Calculated properties

Calculations on the reaction Mo(C6H6)2 → C12H11Mo* + H* (by C-H scission) at a full inhibitor layer of acetylacetone (enol) (bound by Hacac → C5H7O2* + ½ H2; 3.3 per nm²) on bare (110) face of molybdenum (1.54 nm² supercell) with rev-vdW-DF2//r2SCAN+rVV10 (remark: not checked against measurements; a spectator ligand has slipped on or left its metal; a structure isn't fully relaxed) yield an apparent barrier (transition state vs. separated reactants) of 2.87 eV, a ΔETS, inhibited minus uninhibited surface, each at its best site of 5.80 eV and a ΔE_rxn (separated reactants → adsorbed products) of 2.29 eV.
Calculations on the reaction O-H* + Ru(EtCp)2 → O-Ru(EtCp)* + EtCpH (Ru(EtCp)2 = bis(ethylcyclopentadienyl)ruthenium) at a full inhibitor layer of benzoic acid (bound by PhCOOH + OH* → C7H5O2* + H2O; 0.7 per nm²) on methylated amorphous SiO2 as a model for SiOCH, with 2.8 Si–CH3 nm⁻² and 1.4 OH nm⁻² (1.45 nm² supercell) with ωB97M-V//r2SCAN+rVV10 (remark: not checked against measurements; an unconfirmed saddle; one patch of a glass that a learned potential made; the slab may have a lower form) yield an apparent barrier (transition state vs. separated reactants) of 1.92 eV, an activation energy from the adsorbed state of 2.83 eV and a ΔETS, inhibited minus uninhibited surface, each at its best site of 0.48 eV.
Calculations on the reaction [C5HF6O2]* + MoO2Cl2 → Cl* + [C5HF6O2]MoO2Cl at a full inhibitor layer of hexafluoroacetylacetone (enol) (bound by Hhfac + OH* → C5HO2F6* + H2O; 2.7 per nm²), less one molecule per cell, on amorphous Al2O3 with 7.2 OH per nm² (1.11 nm² cell) with ωB97M-V//r2SCAN+rVV10 (remark: not checked against measurements; from a constrained structure, not a true saddle; one patch of a glass that a learned potential made; the constraint may raise the top; the products lie above the transition state; the slab has a lower form) yield an apparent barrier (transition state vs. separated reactants) of 0.42 eV.
With r2SCAN+rVV10, we obtain for the reaction B-O + NH3 → B-NH2 + H-O of one molecule with one B-O bond in borosilicate glass with a 4:15 molar ratio of boron to silicon (model composition Si30B8O72) (scissile bond of 1.37 Å chosen to give a low-energy product, attacked B center 3-fold coordinated by O, departing O 2-fold by B with a bond angle of 130°) (remark: barely checked against measurements; the glass is a bond-switching model; probably about 0.2 eV too low, to judge by coupled cluster on molecules) a relative TS energy ΔETS (w.r.t. the gas-phase reactant and guest-free glass) of 0.36 eV and a barrier height from the molecule's lowest-energy configuration adjacent to the bond of 1.39 eV.
Calculations on the reaction [C2H3O2]* + TiCl4 → Cl* + [C2H3O2]TiCl3* at a full inhibitor layer of acetic acid (bound by AcOH + OH* → C2H3O2* + H2O; 4.1 per nm²), less one molecule per cell, on amorphous TiO2 surface with an OH density of 4.1 nm⁻² (1.46 nm² supercell) with rev-vdW-DF2//r2SCAN+rVV10 (remark: not checked against measurements; one patch of a glass that a learned potential made) yield an apparent barrier (transition state vs. separated reactants) of 0.42 eV, an activation energy from the adsorbed state of 1.08 eV and a ΔE_rxn (separated reactants → adsorbed products) of -0.62 eV.
With r2SCAN+rVV10, we obtain for the reaction Si-CH3 + H2O → Si-OH + CH4 of one molecule with one Si-CH3 bond in porous organosilica glass (SiCOH) with Me/Si = 2/3 (simulation cell: Si27C18O45H54) (mean value for 3 representative bonds) (remark: barely checked against measurements; the glass is a bond-switching model; probably about 0.2 eV too low, to judge by coupled cluster on molecules) a relative TS energy ΔETS (w.r.t. the gas-phase reactant and guest-free glass) of 1.82 eV and a barrier height from the molecule's lowest-energy configuration adjacent to the bond of 2.22 eV.
With rev-vdW-DF2 on r2SCAN+rVV10 geometries, we obtain for the reaction Si-CH3 + HF → Si-F + CH4 of one molecule with one Si-CH3 bond in amorphous SiCN:H dielectric whose H atomic fraction is 39% (represented by Si36N22C28H54) (one bond selected for low ETS, r = 1.87 Å, θ(Si–C–X) = 110°/111°/113°, nearest neighbors of attacked Si: 2 N and 2 C, of leaving C: 3 H and 1 Si) (remark: barely checked against measurements; the glass is a bond-switching model; other bonds change too; probably about 0.2 eV too low, to judge by coupled cluster on molecules) a relative TS energy ΔETS (w.r.t. the gas-phase reactant and guest-free glass) of 1.01 eV and a barrier height from the molecule's lowest-energy configuration adjacent to the bond of 1.70 eV.
With HSE06-D3(BJ)//r2SCAN+rVV10, we obtain for the reaction [C6H6N]* + HfCp(NMe2)3 → NMe2* + [C6H6N]Hf(C5H5)(NMe2)2 (HfCp(NMe2)3 = (cyclopentadienyl)tris(dimethylamido)hafnium) at a full inhibitor layer of aniline (bound by aniline + OH* → C6H6N* + H2O; 4.2 per nm²) on amorphous HfO2 surface with an OH density of 6.7 nm⁻² (1.19 nm² supercell) (remark: not checked against measurements; from a constrained structure, not a true saddle; one patch of a glass that a learned potential made) an apparent barrier (transition state vs. separated reactants) of 2.89 eV and an activation energy from the adsorbed state of 3.69 eV.
With rev-vdW-DF2//r2SCAN+rVV10, we obtain for the reaction HfCp(NMe2)3 → C11H22HfN3* + H* (by C-H scission; HfCp(NMe2)3 = (cyclopentadienyl)tris(dimethylamido)hafnium) at a full inhibitor layer of diethyl sulfide (bound by Et2S → C2H5S* + C2H5*; 2.7 per nm²), less one molecule per cell, on bare (110) face of tungsten (1.48 nm² supercell) (remark: not checked against measurements; an unconfirmed saddle; the inhibitors move aside, over an unknown barrier) an apparent barrier (transition state vs. separated reactants) of -0.61 eV, an activation energy from the adsorbed state of 0.31 eV and a ΔETS, inhibited minus uninhibited surface, each at its best site of 2.05 eV.
Calculations on the reaction [C5HF6O2]* + Mo(CO)6 → [C5HF6O2]Mo(CO)5* + CO at a full inhibitor layer of hexafluoroacetylacetone (enol) (bound by Hhfac + NH2* → C5HO2F6* + NH3; 1.7 per nm²) on amorphous Si3N4, surface groups: 4.3 NH2/nm² + 4.3 NH/nm² (1.16 nm² supercell) with ωB97M-V//r2SCAN+rVV10 (remark: not checked against measurements; its edge-sharing tetrahedra may be unusually reactive; one patch of a glass that a learned potential made; the slab has a lower form) yield an apparent barrier (transition state vs. separated reactants) of 1.14 eV, an activation energy from the adsorbed state of 1.63 eV, a ΔE_rxn (separated reactants → adsorbed products) of 0.69 eV and a reaction energy including product desorption, relative to the separated reactants of 0.85 eV.
With rev-vdW-DF2//r2SCAN+rVV10, we obtain for the reaction [C4H9S]* + RuCp2 → C5H5* + [C4H9S]Ru(C5H5) (RuCp2 = bis(cyclopentadienyl)ruthenium) at a full inhibitor layer of butanethiol (bound by BuSH → C4H9S* + ½ H2; 6.1 per nm²), less one molecule per cell, on bare (111) face of copper (1.48 nm² supercell) (remark: not checked against measurements; from a constrained structure, not a true saddle; the products lie above the transition state; the top may be a constrained point on the way into the layer) an apparent barrier (transition state vs. separated reactants) of 2.32 eV.
With r2SCAN+rVV10, we obtain for the reaction Si-H + HBr → Si-Br + H2 of one molecule with one Si-H bond in hydrogenated silicon nitride glass (SiN:H, H atomic fraction 20%) represented by Si44N62H26 (mean value for 3 representative bonds) (remark: barely checked against measurements; the glass is a bond-switching model; probably about 0.2 eV too low, to judge by coupled cluster on molecules; many such bonds gave no path) a relative TS energy ΔETS (w.r.t. the gas-phase reactant and guest-free glass) of 1.65 eV and a barrier height from the molecule's lowest-energy configuration adjacent to the bond of 0.77 eV.
With r2SCAN on r2SCAN+rVV10 geometries, we obtain for the reaction Zr-O + H2O → Zr-OH + H-O of one molecule with one Zr-O bond in amorphous ZrSiO4 (at one 2.02 Å bond picked for a low product, with the attacked Zr bonded to 6 O, and the leaving O to 3 Zr at angles of 92° and 159° to the bond) (remark: barely checked against measurements; a learned potential made the glass; other bonds change too; probably about 0.2 eV too low, to judge by coupled cluster on molecules; the search is unsure in glasses with a metal; the attacked bond doesn't fully break; a higher saddle may lie on the way) a relative TS energy ΔETS (w.r.t. the gas-phase reactant and guest-free glass) of 0.93 eV.
With rev-vdW-DF2//r2SCAN+rVV10, we obtain for the reaction Hf(NEtMe)4 → Hf(NEtMe)3* + NEtMe* (Hf(NEtMe)4 = tetrakis(ethylmethylamido)hafnium) at a full inhibitor layer of acetic acid (bound by AcOH → C2H3O2* + ½ H2; 7.6 per nm²) on bare (0001) face of ruthenium (1.57 nm² supercell) (remark: not checked against measurements; a surface atom is drawn up, over an unknown barrier; from a constrained structure, not a true saddle; its electronic state is in doubt) an apparent barrier (transition state vs. separated reactants) of 5.83 eV, an activation energy from the adsorbed state of 6.42 eV and a ΔETS, inhibited minus uninhibited surface, each at its best site of 8.15 eV.
Calculations on the reaction O-H* + HfCl4 → O-HfCl3* + HCl at a full inhibitor layer of butanethiol (bound by BuSH + OH* → C4H9S* + H2O; 5.6 per nm²), less one molecule per cell, on Cu2O(100) with 5.6 bridging OH per nm² (a model of copper's native oxide) (1.43 nm² cell) with optB88-vdW//r2SCAN+rVV10 (remark: not checked against measurements) yield an apparent barrier (transition state vs. separated reactants) of 0.67 eV, an activation energy from the adsorbed state of 1.22 eV, a ΔETS, inhibited minus uninhibited surface, each at its best site of 1.35 eV, a ΔE_rxn (separated reactants → adsorbed products) of 0.53 eV and a reaction energy including product desorption, relative to the separated reactants of 0.48 eV.
Calculations on the reaction O-Zr(NMe2)3* + O3 → O-Zr(NMe2)2(NMeCH2-OOOH)* (oxidant's insertion; following O-H* + Zr(NMe2)4 → O-Zr(NMe2)3* + HNMe2; the grafted Zr is bonded to two O of the surface) on hydroxylated monoclinic ZrO2(-111), with 4.5 bridging OH per nm² (1.33 nm² cell) with rev-vdW-DF2//r2SCAN+rVV10 (remark: not checked against measurements; a higher saddle may lie on the way; a lower path may exist; one determinant describes ozone poorly) yield an apparent activation energy (TS relative to the separated reactants) of -0.46 eV and a reverse barrier height Eb,rev of 1.51 eV.